Calculated properties

Calculations on the gas-phase protolysis Ti(N(CH3)2)4 + (CH3)3CNH2 → Ti((CH3)3CNH)(N(CH3)2)3 + HN(CH3)2 with ωB97M-V//ωB97X-D3(BJ) yield an Eckart tunnelling factor κ at 100 °C for the highest TS of 2.9, an Eckart tunnelling factor κ at 200 °C for the highest TS of 1.9, an Eckart tunnelling factor κ at 300 °C for the highest TS of 1.6 and an Eckart tunnelling factor κ at 400 °C for the highest TS of 1.4.

With HSE06 on r²SCAN geometries, we obtain for an O atom (bonded to 3 In at 2.09 to 2.15 Å) in amorphous InGaO_x (In/Ga = 3/1) (quenched structure 5, no defects) (remark: such values missed their lab check; a learned potential made the glass) a ¹⁷O C_Q of 5.06 MHz.

With RPBE//rev-vdW-DF2, we obtain for breakdown of HCOOH* into HCO* and OH* on an Ru(0001) surface carrying a preadsorbed O layer of 9.8 atoms per nm² (A = 1.02 nm²) (remark: the barrier may be too high, as the path starts above the reactants' lowest state; the layer rearranges into a higher form than its reference, and a lower one may exist; any barrier to entering the layer is left out) an energy of the activated complex relative to the reactant in the gas phase of 1.09 eV.

With G0W0@ωB97X-D3(BJ)//ωB97X-D3(BJ), we obtain for gaseous furan an IE of occupied level 1, numbered from the top with degenerate levels merged of 9.0 eV, an IE of occupied level 2, numbered from the top with degenerate levels merged of 10.4 eV, an IE of occupied level 3, numbered from the top with degenerate levels merged of 13.4 eV, an IE of occupied level 4, numbered from the top with degenerate levels merged of 14.0 eV, an IE of occupied level 5, numbered from the top with degenerate levels merged of 14.5 eV and an IE of occupied level 6, numbered from the top with degenerate levels merged of 15.3 eV.

With r²SCAN-D4//ωB97X-D3(BJ), we obtain for the gas-phase oxidative addition Pt(acac)2 + CH4 → PtH(acac)2(CH3) (acac: acetylacetonate) (remark: the same calculation in ωB97M-V missed its lab check on transition metals' reaction enthalpies) a reaction enthalpy ΔHr (298 K) of 43.5 kJ mol⁻¹.

With LAK on r²SCAN geometries, we obtain for a Ga atom (bonded to 4 O; 3.12 Å from the defect) at interstitial H (charge -1; as a hydroxyl; nearest metals Ga at 2.5 Å, Ga at 2.6 Å, Ga at 3.1 Å, Ga at 3.1 Å and Ga at 3.2 Å) in amorphous Ga₂O₃ (a-Ga₂O₃) (remark: such values missed their lab check; a learned potential made the glass; metals trap two of the electrons; includes a lasting rearrangement of the glass) a nuclear quadrupole coupling constant C_Q of ⁷¹Ga of -20.0 MHz.

Calculations on a Ni interstitial in alpha-Al₂O₃ (total magnetic moment 2 μB for q = +2 and 1 μB for q = +1) with r2SCAN (remark: from an extrapolated curve; such barriers missed their lab check, and real ones can be far lower) yield a classical barrier to electron trapping by the defect in charge state +2, from configuration-coordinate curves of 0.67 eV.

Calculations on an O atom (of a hydroxyl; neighbours Ga at 1.91 Å (which has 5 O), In at 2.37 Å (6 O); H at 0.974 Å; 0.97 Å from the defect) at interstitial H (charge +1; as a hydroxyl; nearest metals Ga at 2.3 Å, Ga at 2.6 Å, In at 2.6 Å, In at 3.0 Å and Ga at 3.0 Å) in amorphous In-Ga-Zn oxide (In:Ga:Zn = 2:3:1) (1 eV broadening, energy scale calibrated to ZnO's measured peak) with r²SCAN with half a core hole (remark: not checked against measurements; a learned potential made the glass) yield a σ_peak (O K-edge absorption, 1st of 3 peaks) of 0.67 Mb, an absolute height of the 2nd of 3 peaks in the oxygen K-edge absorption spectrum of 1.25 Mb and an O K-edge XANES peak cross-section (peak 3 of 3) of 1.09 Mb.